DFT results

HSE06 on r2SCAN geometries gives an O atom (bonded to 3 In at 2.03 to 2.12 Å) in amorphous indium zinc oxide with an atomic In:Zn ratio of 5:1 (quenched sample no. 7, free of defects) (remark: such values missed their lab check; a learned potential made the glass) an electric quadrupole coupling constant C_Q of the O-17 nucleus of 5.09 MHz. HSE06 on r2SCAN geometries gives an O atom (bonded to 2 In and 2 Ga at 1.94 to 2.25 Å) in amorphous In-Ga oxide (In:Ga = 1:1) (defect-free, quenched sample 8) (remark: such values missed their lab check; a learned potential made the glass; the sign means little, as η is near 1) an electric quadrupole coupling constant C_Q of the O-17 nucleus of 2.63 MHz. r2SCAN gives an O atom (bonded to 1 In, 1 Ga and 2 Zn; 3.97 Å from the defect) at an O vacancy with one H 3.6 Å away (charge -1; as H on metal; the missing O was bonded to 3 In and 1 Ga; the metals nearest to the vacant site are Zn at 1.5 Å, Ga at 1.6 Å, In at 2.5 Å, Zn at 2.8 Å and Zn at 3.5 Å) in In-Ga-Zn oxide (amorphous, 3:1:2 metal atomic ratio) (remark: such values missed their lab check; a learned potential made the glass; it may ionize in a larger cell; metals trap two of the electrons, and in HSE06 such forms are almost never as stable as charge +1) an electric quadrupole coupling constant C_Q of the O-17 nucleus of -2.83 MHz and an EFG asymmetry parameter η of 0.40. LAK on r2SCAN geometries predicts that an O atom (bonded to 3 In and 1 Ga; 3.38 Å from the defect) at an O vacancy holding one H (charge -1; as H on metal; the missing O was bonded to 1 In, 1 Ga and 1 Zn; nearest metals Zn at 1.5 Å, Ga at 1.8 Å, In at 2.0 Å, Ga at 2.7 Å and Zn at 3.5 Å) in amorphous In-Ga-Zn oxide (In:Ga:Zn = 2:1:1) (remark: such values missed their lab check; a learned potential made the glass; the structure isn't a minimum in HSE06; it may ionize in a larger cell; metals trap two of the electrons, and in HSE06 such forms are almost never as stable as charge +1) has an electric quadrupole coupling constant C_Q of the O-17 nucleus of -2.26 MHz. r2SCAN predicts that an O atom (bonded to 3 In; 3.33 Å from the defect) at interstitial H (charge +1; as a hydroxyl; nearest metals Ga at 2.5 Å, In at 2.6 Å, In at 2.9 Å, In at 3.0 Å and In at 3.1 Å) in amorphous indium gallium oxide with an atomic In:Ga ratio of 3:1 (remark: such values missed their lab check; a learned potential made the glass) has an electric quadrupole coupling constant C_Q of the O-17 nucleus of 3.47 MHz and an EFG asymmetry parameter η of 0.72. r2SCAN predicts that an O atom (bonded to 1 In and 2 Ga at 1.80 to 2.20 Å) in In-Ga-Zn oxide (amorphous, 2:3:1 metal atomic ratio) (quenched sample no. 8, free of defects) (remark: such values missed their lab check; a learned potential made the glass) has an electric quadrupole coupling constant C_Q of the O-17 nucleus of 5.37 MHz and an EFG asymmetry parameter η of 0.51. HSE06 on r2SCAN geometries predicts that an O atom (bonded to 1 In, 1 Ga and 1 Zn; 2.64 Å from the defect) at an O vacancy holding one H (charge +1; as H on metal; the missing O was bonded to 1 In and 2 Ga; nearest metals Ga at 1.9 Å, In at 2.1 Å, Ga at 2.4 Å, Zn at 2.8 Å and In at 3.6 Å) in amorphous In-Ga-Zn oxide (In:Ga:Zn = 1:2:1) (remark: such values missed their lab check; a learned potential made the glass) has an electric quadrupole coupling constant C_Q of the O-17 nucleus of 2.62 MHz. LAK on r2SCAN geometries predicts that an O atom (bonded to 1 In and 3 Ga; 3.90 Å from the defect) at an O vacancy (charge 0; the missing O was bonded to 3 In and 1 Ga; nearest metals In at 1.7 Å, Ga at 2.1 Å, In at 2.3 Å, In at 2.4 Å and Ga at 3.0 Å) in amorphous In-Ga oxide (In:Ga = 1:2) (remark: such values missed their lab check; a learned potential made the glass) has an electric quadrupole coupling constant C_Q of the O-17 nucleus of 3.46 MHz. HSE06 on r2SCAN geometries gives an O atom (bonded to 2 In and 2 Zn; 3.60 Å from the defect) at interstitial H (charge +1; as a hydroxyl; nearest metals Zn at 2.5 Å, Zn at 2.6 Å, Zn at 2.6 Å, Zn at 2.7 Å and Zn at 2.9 Å) in amorphous indium zinc oxide with an atomic In:Zn ratio of 1:2 (remark: such values missed their lab check; a learned potential made the glass) an electric quadrupole coupling constant C_Q of the O-17 nucleus of 2.42 MHz. r2SCAN gives an O atom (neighbours Ga at 1.85 Å (which has 4 O), Zn at 1.97 Å (4 O), Zn at 2.01 Å (4 O), Zn at 2.03 Å (3 O); 3.35 Å from the defect) at an O vacancy (charge 0; the missing O was bonded to 4 Zn; nearest metals Zn at 1.5 Å, Zn at 1.7 Å, Zn at 2.4 Å, Zn at 2.9 Å and Zn at 3.0 Å) in amorphous gallium zinc oxide with an atomic Ga:Zn ratio of 1:5 (remark: such values missed their lab check; a learned potential made the glass; includes a lasting rearrangement of the glass) an electric quadrupole coupling constant C_Q of the O-17 nucleus of -1.63 MHz and an EFG asymmetry parameter η of 0.78. r2SCAN gives an O atom (bonded to 1 In, 1 Ga and 1 Zn; 2.69 Å from the defect) at interstitial H (charge -1; as H on metal; nearest metals Ga at 1.8 Å, In at 1.9 Å, Ga at 2.8 Å, Ga at 3.0 Å and Zn at 3.2 Å) in In-Ga-Zn oxide (amorphous, 1:4:1 metal atomic ratio) (remark: such values missed their lab check; a learned potential made the glass; usually not the lowest form at this charge) an electric quadrupole coupling constant C_Q of the O-17 nucleus of 2.70 MHz and an EFG asymmetry parameter η of 0.18. HSE06 on r2SCAN geometries gives an O atom (bonded to 3 In and 1 Ga at 1.89 to 2.50 Å) in In-Ga-Zn oxide (amorphous, 3:2:1 metal atomic ratio) (quenched sample no. 6, free of defects) (remark: such values missed their lab check; a learned potential made the glass; the sign means little, as η is near 1) an electric quadrupole coupling constant C_Q of the O-17 nucleus of 3.04 MHz. HSE06 on r2SCAN geometries gives an O atom (neighbours Ga at 1.83 Å (which has 5 O), Ga at 2.00 Å (5 O), In at 2.08 Å (6 O); 2.41 Å from the defect) at interstitial H (charge -1; as H on metal; nearest metals Ga at 1.5 Å, Ga at 2.7 Å, Ga at 2.8 Å, Ga at 2.9 Å and Ga at 3.1 Å) in amorphous indium gallium oxide with an atomic In:Ga ratio of 1:5 (remark: such values missed their lab check; a learned potential made the glass; usually not the lowest form at this charge) an electric quadrupole coupling constant C_Q of the O-17 nucleus of 6.40 MHz and an EFG asymmetry parameter η of 0.23. LAK on r2SCAN geometries gives an O atom (bonded to 3 In and 1 Ga; 2.94 Å from the defect) at an O vacancy holding two H (charge +2; as one H on metal and a hydroxyl; the missing O was bonded to 3 In and 1 Ga; nearest metals Ga at 1.8 Å, In at 2.2 Å, In at 2.5 Å, In at 2.8 Å and In at 3.6 Å) in In-Ga-Zn oxide (amorphous, 10:1:1 metal atomic ratio) (remark: such values missed their lab check; a learned potential made the glass; includes a lasting rearrangement of the glass) an electric quadrupole coupling constant C_Q of the O-17 nucleus of -2.62 MHz. HSE06 on r2SCAN geometries predicts that an O atom (bonded to 3 Ga; 2.74 Å from the defect) at an O vacancy holding one H (charge +1; as H on metal; the missing O was bonded to 3 Ga; nearest metals Ga at 1.7 Å, Ga at 1.9 Å, Ga at 2.8 Å, Ga at 2.9 Å and Ga at 3.2 Å) in glassy Ga2O3 (remark: such values missed their lab check; a learned potential made the glass) has an electric quadrupole coupling constant C_Q of the O-17 nucleus of 7.30 MHz. r2SCAN gives an O atom (bonded to 3 In and 1 Ga; 2.69 Å from the defect) at interstitial H (charge -1; as a hydroxyl; nearest metals Ga at 2.4 Å, In at 2.5 Å, Ga at 2.5 Å, Zn at 2.6 Å and Zn at 2.6 Å) in In-Ga-Zn oxide (amorphous, 5:1:6 metal atomic ratio) (remark: such values missed their lab check; a learned potential made the glass; it may ionize in a larger cell; metals trap two of the electrons, and in HSE06 such forms are almost never as stable as charge +1; includes a lasting rearrangement of the glass) an electric quadrupole coupling constant C_Q of the O-17 nucleus of 1.92 MHz and an EFG asymmetry parameter η of 0.56.